Computed values

| Formula | System | Theory | Remark | Result |
|---|---|---|---|---|
| hydroxylated (-111) surface of monoclinic HfO2 with 2.3 terminal OH/nm² and 2.3 bridging OH/nm² | band of the antisymmetric C-H stretch of CH3 bonded to C (2 modes per cell) at the reacting site after the step O-H* + Ru(EtCp)(dmpd) → O-Ru(EtCp)* + Hdmpd (dmpd = 2,4-dimethylpentadienyl), simulation cell of 1.3 nm² | rev-vdW-DF2 | the product may have lower forms | average bond length for the stretching mode 1.101 Å |
| alpha-cristobalite SiO2 (101) surface carrying 4.9 × 10¹⁴ single silanols/cm² | loss peak (mostly the O-H stretch of hydrogen-bonded OH bonded to Si) in the infrared difference spectrum (after less before, reacting groups only, field normal to the surface, 20 cm-1 line width) of the step O-HfCl2(OH)* + H2O → O-HfCl(OH)2* + HCl (earlier: HfCl4 binds at O-H and loses Cl as HCl, then H2O replaces the grafted group's Cl with OH, releasing HCl), simulation cell of 1.6 nm² | r2SCAN+rVV10 | such values missed their lab check in r2SCAN+rVV10; the product may have lower forms | ν̃_harm 3408 cm⁻¹ |
| OH-terminated Si(111) (one OH per top-layer Si) | etch step (*Si)3Si(OH) + HCl(g) → (*Si)2SiCl(OH) + *SiH (HCl breaking the Si-Si back bond), in-plane cell area of 1.15 nm² | HSE06-D3(BJ)//r2SCAN+rVV10 with a ωB97M-V cluster correction | r2SCAN+rVV10 missed its lab check on barriers; a higher saddle may lie on the way; a lower path may exist; the saddle covers only a later part of the step; the saddle covers only part of the step | reverse activation energy 1.53 eV |